Calculated properties

Formula	Space group	Case	Method	50% thermal conductivity accumulation frequency at 100 nm grain size [cm⁻¹]	90% thermal conductivity accumulation frequency at 100 nm grain size [cm⁻¹]
TeSe₅	C2, monoclinic	at 300 K	r²SCAN+rVV10	37	93
CoZn₂TeO₆	C2/c, monoclinic	at 600 K	r²SCAN+U	66	156